First-principles data

| formula | space group | theory | remark | result |
|---|---|---|---|---|
| KBrF6 | R-3m | r2SCAN | - | m$_{e}$* (∥ ab) 6.8 m_e; c-axis electron effective mass 2.6 m_e |
| CaIn$_{3}$ | I4/mmm, #139 | r2SCAN | - | 400–700 nm absorption cross section per volume of a sphere in water in the small-particle limit 12 μm²/μm³; 700–1350 nm absorption cross section per volume of a sphere in water in the small-particle limit 2.3 μm²/μm³ |
| BaSrMgGa | F-43m | r2SCAN | - | CIELAB lightness L* 85; a* value -6; yellowness (b*) 2; CIELAB chroma C* 6 |
| BiPt$_{2}$O$_{4}$ | I4$_{1}$/a, #88 | r2SCAN | - | unsigned quadrupole coupling constant (QCC) of O 4.18 MHz; highest zero-field quadrupole resonance frequency of the O nuclei 1.15 MHz |
| Rb$_{2}$CePmSe$_{4}$ | P2/m, #10 | r2SCAN+rVV10 | 4f levels left out | energy above the convex hull 0.0 meV atom⁻¹; crystallographic density D$_{x}$ 4.96 g cm⁻³; net magnetic moment excluding Pm 4f moments 0.00 μB per formula unit |
| BaZnAsO | P$\bar{3}$m1, #164 | r2SCAN | - | ΔH$_{f}$ -1.52 eV atom⁻¹ |
| SrRhAgAs | P4/nmm, #129 | r2SCAN | - | Rh 4d orbital occupancy per atom 8.2; normalized first moment of the occupied Rh 4d projected density of states about E$_{F}$ -3.28 eV; Ag 4d orbital occupancy per atom 9.9; normalized first moment of the occupied Ag 4d projected density of states about E$_{F}$ -4.76 eV; As 4s orbital occupancy per atom 1.7; normalized first moment of the occupied As 4s projected density of states about E$_{F}$ -11.98 eV |
| monoclinic Li$_{3}$TiF$_{6}$ | - | r2SCAN+U | - | atomic volume 10.4 Å³ per atom |
| double antiperovskite Na$_{6}$OSI$_{2}$ | - | r2SCAN | - | mean Bader basin volume V$_{Bader}$ of Na 10.2 Å³; mean Bader basin volume V$_{Bader}$ of O 23.8 Å³; mean Bader basin volume V$_{Bader}$ of S 40.5 Å³; mean Bader basin volume V$_{Bader}$ of I 58.8 Å³ |
| Mg6PtGa2 | P-62m | r2SCAN | - | optical dielectric constant (real part, 633 nm) -24; imaginary permittivity ε″ at 633 nm 28 |
| RbUBS$_{4}$ | P2$_{1}$/m, #11 | r2SCAN | - | unsigned quadrupole coupling constant (QCC) of B 0.240 MHz; highest zero-field quadrupole resonance frequency of the B nuclei 0.122 MHz |
| ScNi$_{5}$Sb | P4/mmm, #123 | r2SCAN | - | CIELAB lightness L* 83; a* value 2; yellowness (b*) 5; CIELAB chroma C* 5 |
| SrLaZn10 | Pmmm | r2SCAN | - | La 5d orbital occupancy per atom 3.2; normalized first moment of the occupied La 5d projected density of states about E$_{F}$ -2.10 eV; La 4f orbital occupancy per atom 0.2; normalized first moment of the occupied La 4f projected density of states about E$_{F}$ -1.52 eV; Zn 3d orbital occupancy per atom 10; normalized first moment of the occupied Zn 3d projected density of states about E$_{F}$ -7.57 eV |
| C$_{9}$H$_{15}$NO$_{3}$ | P2$_{1}$, #4 | r2SCAN with spin–orbit coupling | - | SOC-induced valence-band spin splitting 0.00 meV; conduction-band spin splitting Δ$_{c}$ 0.00 meV |
| Sm$_{4}$Pd$_{4}$Si$_{3}$ | C2/c, #15 | r2SCAN | - | atomic volume 20.1 Å³ per atom |
| Nb$_{4}$Mn$_{3}$Ru | Pmmm, #47 | r2SCAN | - | ΔH$_{f}$ -0.05 eV atom⁻¹ |
| CrCo2 | Cmcm | r2SCAN | - | slope of ln(magnetic moment) vs. ln(volume) 2.73; bulk modulus −V(∂P/∂V) 137 GPa |
| Cs2SnSe2S | C2/m | r2SCAN+rVV10 | - | energy above the convex hull 0.0 meV atom⁻¹; energy of cohesion 3.38 eV atom⁻¹; crystallographic density D$_{x}$ 4.15 g cm⁻³; formation enthalpy with spin-orbit coupling -1.128 eV atom⁻¹ |
| V$_{3}$Fe$_{2}$Ru$_{2}$ | R$\bar{3}$m, #166 | r2SCAN | - | slope of ln(magnetic moment) vs. ln(volume) 4.17; bulk modulus −V(∂P/∂V) 184 GPa |
| La$_{2}$PdSi$_{3}$ | Fmmm, #69 | r2SCAN | - | bulk modulus K 96 GPa |
| V$_{2}$MoPt | P4/mmm, #123 | r2SCAN | - | unscreened free-carrier plasma energy ħω_p 4.86 eV; unscreened plasma energy (minimum over polarisation directions) 4.37 eV; lowest-energy plasmon 11.18 eV; total solar absorptance of an opaque surface 37 %; T$_{vis}$ of a 10 nm film 13 %; spectral width of the indefinite-permittivity range 0.00 eV |
| NbRhSi | Pnma, #62 | r2SCAN | - | shortest Rh–Si bond length 2.38 angstrom; shortest Nb–Si bond length 2.68 angstrom |
| Rb$_{3}$TlRu$_{2}$O$_{8}$ | P$\bar{3}$m1, #164 | r2SCAN | - | Curie-Weiss temperature θ$_{CW}$ -18 K |
| BiTiS$_{3}$ | Pnma, #62 | r2SCAN+rVV10 | - | Fermi-level DOS projected onto Bi 6s orbitals (per eV per Bi atom) 0.003; Fermi-level DOS projected onto Bi 6p orbitals (per eV per Bi atom) 0.080; Fermi-level DOS projected onto Ti 3d orbitals (per eV per Ti atom) 0.79; Fermi-level DOS projected onto S 3p orbitals (per eV per S atom) 0.039 |
| TaWFe4 | F-43m | r2SCAN | - | tantalum site moment -0.13 μB; tungsten site moment 0.25 μB; iron site moment 2.49 μB |
| InICl$_{2}$ | P$\bar{1}$, #2 | r2SCAN+rVV10 | - | hole DOS mass m$_{dh}$ 4.9 m_e; effective valence band density of states (300 K) 2.7e+20 per cm³; energy spacing of the two uppermost valence bands 0.01 eV |
| K$_{2}$MnGeSe$_{4}$ | I$\bar{4}$2m, #121 | r2SCAN+rVV10 | - | total magnetic moment per atom 0.00 Bohr magnetons per atom |
| Ca$_{2}$GaF$_{7}$ | Pnma, #62 | r2SCAN | - | Ga 4s orbital occupancy per atom 0.4; band center ε_4s − E$_{VBM}$ of occupied Ga states -4.78 eV; Ga 4p orbital occupancy per atom 0.5; band center ε_4p − E$_{VBM}$ of occupied Ga states -2.86 eV; F 2p orbital occupancy per atom 5.7; band center ε_2p − E$_{VBM}$ of occupied F states -1.29 eV |
| ScNi$_{4}$Ga | F$\bar{4}$3m, #216 | r2SCAN | - | shortest Ni–Ni distance 2.35 angstrom; shortest Ni–Ga bond length 2.78 angstrom; shortest Sc–Ni bond length 2.78 angstrom |
| BaAg2RuF8 | P2/m, No. 10 | HSE06 | - | theoretical E$_{g}$ (direct) 2.45 eV |
| SrLaN$_{4}$ | C2, #5 | r2SCAN | - | wavelength of the reflectance dip 390 nm; reflectance at the dip 21 % |
| Sr4MgIn | P4/mmm | r2SCAN | - | slope of ln(magnetic moment) vs. ln(volume) 0.86; bulk modulus −V(∂P/∂V) 18.2 GPa |